First-principles data

At the HSE06 ΔSCF on r2SCAN+rVV10 geometries level, a surface N atom (bonded to 2 Si, and to Si of the adsorbate; 0.2 Å below the adsorbate-free surface's top heavy atom) beside reacted SiMe3(NHSiMe3) (split into C5H16NSi2 (on N and Si) and CH3 (on Si)) on bare β-Si3N4(0001) (coverage 0.67 per nm²) (remark: its lab check passed, but had no case like this; the surface is metastable, as it has a lower form; other products may be lower) shows a core-level N 1s binding energy (from the vacuum level of the adsorbate-free surface, calibrated to one measured line) of 403.13 eV and a core-level N 1s binding-energy shift (relative to the substrate's own line) of 0.47 eV. At the HSE06-D3(BJ)//r2SCAN+rVV10 level, the reaction MgCl2* + THF(g) → MgCl2(THF)* at a top Mg atom (originally bonded to 5 O) on clean MgO(100) surface (1.41 nm² surface cell) (remark: not checked against measurements; a state may be metastable) shows a reaction energy of the ligand's uptake of -1.20 eV. At the r2SCAN-D4//ωB97X-D3(BJ) level, the gas-phase adduct of Al(C2H5)Cl2 with HCl preceding protonolysis to AlCl3 and C2H6 (2S+1 = 1) (remark: not checked against measurements) shows an enthalpy at 298 K relative to the separated reactants of -31.5 kJ/mol. At the HSE06 ΔSCF on r2SCAN geometries level, an O atom (neighbours Ga at 1.88 Å (which has 5 O), Zn at 1.98 Å (4 O), In at 2.12 Å (6 O), Ga at 2.22 Å (5 O)) in amorphous In-Ga-Zn oxide (In:Ga:Zn = 3:2:1) (defect-free, quenched sample 4) (remark: not checked against measurements; a learned potential made the glass) shows a core-level O 1s binding-energy shift (relative to its element's mean in the defect-free film) of -0.02 eV. At the harmonic transition-state theory on optB88-vdW//rev-vdW-DF2 level, the elementary step AlH(CH3)* → Al(CH3)* + H* on D0₂₃-type ZrAl3(110) with Al termination (remark: the same calculation in rev-vdW-DF2 missed its lab check on barriers) shows a log10 of the forward rate constant in s⁻¹ (200 °C) of 11.2, a log10 of the forward rate constant in s⁻¹ (300 °C) of 11.7, a log10 of the forward rate constant in s⁻¹ (400 °C) of 12.0 and a log10 of the backward rate constant in s⁻¹ (300 °C, per site at unit coverages) of 12.0. According to optB88-vdW//rev-vdW-DF2, Mo(C6H6) on O-precovered Mo(321) (16.2 O/nm²) (surface cell area 1.11 nm²) (remark: the same calculation in rev-vdW-DF2 missed its lab check on clean surfaces; an adsorbed state may be short-lived; an adsorbate's ring lies on the surface, and has nearly left its metal; it binds differently on the clean surface) has a change in adsorption energy from the clean surface (positive if weaker) of 0.32 eV. At the LAK on r2SCAN geometries level, an O atom (bonded to 1 In and 3 Zn; 3.52 Å from the defect) at an O vacancy (charge +2; the missing O was bonded to 5 Zn; nearest metals Zn at 2.0 Å, Zn at 2.1 Å, Zn at 2.1 Å, Zn at 2.5 Å and Zn at 2.5 Å) in amorphous In-Zn oxide (In:Zn = 1:2) (remark: such values missed their lab check; a learned potential made the glass; includes a lasting rearrangement of the glass) shows a quadrupole coupling C_Q of ¹⁷O of 2.18 MHz. At the r2SCAN on HSE06 geometries level, the N-Fe pair (N_i–Fe_Ga) in GaN (charge +2, spin 2, about C1 symmetry, nucleus: N with 1 N at 1.18 Å, 1 Fe at 2.04 Å and 1 Ga at 2.24 Å, part of the defect, 2.04 Å from the atom with the most spin) (remark: may be spin-contaminated; in a test radical the isotropic part was over 25% off the all-electron value) shows an isotropic ¹⁴N hyperfine coupling a of 2.07 MHz and an axial ¹⁴N hyperfine coupling b (A∥ = a + 2b) of -1.59 MHz. According to r2SCAN, an O atom (bonded to 2 In and 2 Zn; 3.10 Å from the defect) at interstitial H (charge -1; as a hydroxyl; nearest metals Zn at 2.5 Å, Zn at 2.6 Å, Zn at 2.6 Å, Zn at 2.7 Å and In at 2.7 Å) in a-InZnO (In:Zn = 1:5) (remark: such values missed their lab check; a learned potential made the glass; it may ionize in a larger cell; metals trap two of the electrons, and in HSE06 such forms are almost never as stable as charge +1; includes a lasting rearrangement of the glass) has a quadrupole coupling C_Q of ¹⁷O of 2.84 MHz and a field-gradient asymmetry η of 0.70. At the PBEsol on HSE06 geometries level, the N-Al pair (NO–AlHf) in ordered Hf0.5Zr0.5O2 (Pc, #7) (polar orthorhombic phase, Hf and Zr in alternate (001) planes, charge +3, spin 1/2, on the O site with 2 Hf and 1 Zr at a mean 2.11 Å, about C1 symmetry, nucleus: Al with 4 O at 1.79 to 1.89 Å, 1 N at 1.94 Å, 1 Hf at 2.91 Å and 1 Zr at 2.93 Å, part of the defect, 1.94 Å from the atom with the most spin) shows a quadrupole coupling eQVzz/h of ²⁷Al of 12.3 MHz and a net spin on the atom (in its Voronoi cell) of 0.018 electrons. At the r2SCAN with semicore states level, an O atom (bonded to 1 Ga and 2 Zn at 1.81 to 1.95 Å) in a-GaZnO (Ga:Zn = 1:1) (defect-free, melt-quenched sample 5) (remark: such values missed their lab check; a learned potential made the glass) shows a quadrupole coupling C_Q of ¹⁷O of 4.89 MHz. At the harmonic transition-state theory on RPBE//rev-vdW-DF2 level, the reaction Cu(Me-amd)* → Cu(CH3NC(CH2)NCH3)* + H* on Al/Cu-terminated θ-CuAl2(101) (Me-amd: N,N'-dimethylacetamidinate) shows a log10 of the forward rate constant in s⁻¹ (200 °C) of -5.5, a log10 of the forward rate constant in s⁻¹ (300 °C) of -2.5, a log10 of the forward rate constant in s⁻¹ (400 °C) of -0.4, a log10 of the backward rate constant in s⁻¹ (300 °C, per site at unit coverages) of 6.0 and a log10 of the reaction probability per collision from the gas (300 °C) of 0.0. At the harmonic transition-state theory on r2SCAN+rVV10//rev-vdW-DF2 level, conversion of the ring species cyclo[CH2CH2CH2CH2CH2CH]* to cyclo[CH2CH2CH2CH2CHCH]* with release of H* onto Rh(100) (remark: the same calculation in rev-vdW-DF2 missed its lab check on barriers) shows a log10 of the forward rate constant in s⁻¹ (200 °C) of 10.7, a log10 of the forward rate constant in s⁻¹ (300 °C) of 11.0, a log10 of the forward rate constant in s⁻¹ (400 °C) of 11.3 and a log10 of the backward rate constant in s⁻¹ (300 °C, per site at unit coverages) of 5.8. According to LAK on r2SCAN geometries, an O atom (bonded to 2 Ga and 1 Zn; 3.10 Å from the defect) at interstitial H (charge -1; as a hydroxyl; nearest metals Zn at 2.6 Å, Zn at 2.7 Å, Ga at 2.7 Å, In at 2.8 Å and Ga at 2.9 Å) in non-crystalline In–Ga–Zn oxide with [In]:[Ga]:[Zn] = 1:3:2 (remark: such values missed their lab check; a learned potential made the glass; metals trap two of the electrons, and in HSE06 such forms are almost never as stable as charge +1; the sign means little, as η is near 1) has a quadrupole coupling C_Q of ¹⁷O of 5.05 MHz. According to ωB97X-D3(BJ), the gas-phase oxidative addition Rh(MeCp) + GeH4 → RhH(GeH3)(MeCp) (remark: a species has a lower, rearranged form; a species has a lower isomer) has a reaction entropy at 298 K and 1 bar of -154.9 J/(mol K) and a zero-point contribution to the reaction enthalpy of 7.8 kJ/mol. At the PBEsol on rescaled r2SCAN geometries level, an interstitial Cl atom (Cl_i) in Nb4N3 (I4/mmm, #139) (lowest-energy site, Cl coordinated by 6 Nb and 12 N, relative to gas-phase Cl2) (remark: not checked against measurements) shows a solution energy (without zero-point energy) of 2.51 eV and a solution energy (with zero-point energy from r2SCAN) of 2.55 eV.